Crystal, Symmetry, System, Functional, Remark, Result
gold nickel antimonide AuNiSb, "F-43m, cubic", "(110) surface, slab thickness = 4.2 Å", MS-B86bl, doubtful: it includes the strain energy of another functional's geometry, E_surf 0.9 J/m²
thallium nickel gallium fluoride TlNiGaF6, "P312, trigonal", "(11-20) surface, slab thickness = 10.4 Å", HISS, -, ionisation energy 8.9 eV
KCdN3O6, "R3, rhombohedral", "v_N×, vs. pure elements, 33 atoms/cell", DFT (PBEsol), -, formation energy 1.6 eV
RbAuSeS2 (110), "C2/c, monoclinic", slab thickness = 10.9 Å, DFT-LDA, -, calculated smallest direct gap 1.630 eV
Hg2Zn2SeTe3, "P-4m2, tetragonal", "vanadium-on-Zn substitution, 1/8 substitution", r2SCAN+D3(BJ)-ATM, doubtful: it includes the strain energy of another functional's geometry, ΔE_sub 0.5 eV
Cr2InCl6, P-31m, "(11-20) surface, 12.4 Å film", DFT-LDA, -, largest single-site spin moment (m_max) 3.622 Bohr magnetons
MgHgSi2P4, "I-4, tetragonal", "In_Mg, 1/8 substitution", AM05, doubtful: it includes the strain energy of another functional's geometry, ΔE_sub 1.6 eV
magnesium yttrium scandium carbide MgY2ScC, "P4/mmm, tetragonal", "Mg_Sc×, 40-site supercell", r2SCAN meta-GGA, -, density of states within about 0.4 eV of the Fermi energy 0.826 states/eV per atom
beryllium zinc cadmium telluride BeZnCd4Te6, "Cm, monoclinic", -, r2SCAN meta-GGA, -, mean atomic volume 32 Å^3/atom
InAl2P2As, "I-4m2, tetragonal", -, SevenNet-l3i5 (machine-learned potential), -, mean atomic volume 24 Å^3/atom
Mn-Co-Pt-Al compound MnCoPtAl, "F-43m, cubic", "Al_Mn×, 32-site supercell", PBEsol+DMFT, -, largest persistent d-electron local moment in the paramagnet 3.684 Bohr magnetons; largest instantaneous d-electron local moment 3.820 Bohr magnetons
Ta-W-Ru compound Ta2WRu9, "P4/mmm, tetragonal", "v_Ta×, 48-site supercell", r2SCAN meta-GGA, -, mean radial shift ⟨Δr⟩ of the defect's first neighbours (negative if inward) -0.100 Å; maximum atomic displacement in the host lattice 0.118 Å
Y2Sc4InGaC2, "I4/mmm, tetragonal", -, DFT (PBEsol), -, enthalpy of formation -0.6 eV per atom
GaAl4P2Sb3, "Cm, monoclinic", "Se_Sb (next to 2 Al and 2 Ga), 1/9 substitution", r2SCAN meta-GGA, -, calculated largest E_g near the Fermi energy 0.891 eV; calculated energy gap between occupied and unoccupied states 0.000 eV
calcium phosphide CaP3, "C2/m, monoclinic", "(110) surface, slab thickness = 10.6 Å", HSE06 hybrid DFT, -, calculated energy band gap 0.0 eV
titanium telluride Ti5Te8, "C2/m, monoclinic", "Ti_i×, 26-site supercell", r2SCAN+SOC, -, density of states within about 0.4 eV of the Fermi energy 0.888 states/eV per atom
barium zinc phosphide Ba3Zn2P4, "C2/m, monoclinic", "(010) surface, slab thickness = 6.5 Å", HSE03, doubtful: the gap is so narrow that the bands may be crossed or inverted, calculated energy band gap 0.1 eV
Ti-Au-Zn-Ga compound TiAuZnGa, "Pmmm, orthorhombic", "Ag_Zn, 1/8 substitution", HSE06 hybrid DFT, -, density of states within about 0.4 eV of the Fermi energy 0.479 states/eV per atom
sodium silver thallium fluoride Na2AgTlF6, "R3, rhombohedral", -, mBEEF, -, calculated largest E_g near the Fermi energy 2.105 eV; calculated energy gap between occupied and unoccupied states 1.319 eV
silver sulfide Ag2S3, "Fdd2, orthorhombic", -, r2SCAN meta-GGA, -, a 12.29 Å; b-axis length 16.59 Å; unit-cell edge length c 4.636 Å
Pd-Sn-Bi compound Pd9Sn2Bi, "P4/mmm, tetragonal", -, r2SCAN meta-GGA, -, density of states within about 0.4 eV of the Fermi energy 0.339 states/eV per atom
zirconium tantalum nitride Zr3TaN2, "Cmcm, orthorhombic", -, HSE06 hybrid DFT, doubtful: it includes the strain energy of another functional's geometry, enthalpy of formation -1.2 eV per atom
Mg4Ta3MnN8, R-3m, "neutral Mn-on-Ta antisite, 32-atom cell", HSE06 hybrid DFT, -, density of states within about 0.4 eV of the Fermi energy 0.116 states/eV per atom; spin polarisation of the electronic states near the Fermi level 17.90 %; net μ_spin per cell 12.62 Bohr magnetons; largest single-site spin moment (m_max) 4.235 Bohr magnetons
Ti-Co compound Ti5Co3, "P6_3/mcm, hexagonal", "v_Ti× (8-fold site), Co-rich limit, 32-atom supercell", DFT (PBEsol), -, formation energy 0.8 eV